Calculated properties

We ran r2SCAN ΔSCF on r2SCAN+rVV10 geometries on a surface O atom (bonded to H and Zn, and to Si of the adsorbate; donating an H bond to O; 0.6 Å above the adsorbate-free surface's top heavy atom) beside intact adsorbed trisilylamine on hydroxylated wurtzite ZnO(0001) surface with 5.6 OH per nm² in bridge sites (0.92 nm⁻² coverage) (remark: its lab check passed, but had no case like this; the slab has an unscreened polarization field; the slab's own field lowers the top's lines by roughly 0.2 eV against the substrate's; at best metastable, as a reacted form is lower; a bond of the surface opens) and found that its BE(O 1s) relative to E$_{vac}$ of the surface prior to adsorption (single-line experimental calibration) is 534.58 eV, its O 1s core-level shift with respect to the substrate line is 1.31 eV and its O 1s initial-state shift vs. the substrate line is 0.19 eV. We ran HSE06+D3(BJ) on interstitial H near the interface of amorphous Al2O3 on SnO(001) (0.0 Å into SnO from interface 1, bonded to 1 O in charge state +1 and to 1 Sn in charge state -1) (remark: one site in one model; one charge is only metastable; includes a wider rearrangement of the stack; the H stays a proton, with its electrons on the stack's own atoms; this method missed its lab check) and found that its vertical trap level above E$_V$ of SnO, charge state 0 → +1 is 0.48 eV, its Franck-Condon relaxation energy in charge state +1 after the vertical transition from 0 is 0.24 eV and its mass-weighted atomic displacement on charge capture or emission, ΔQ (+1/0) is 5.0 amu^½ Å.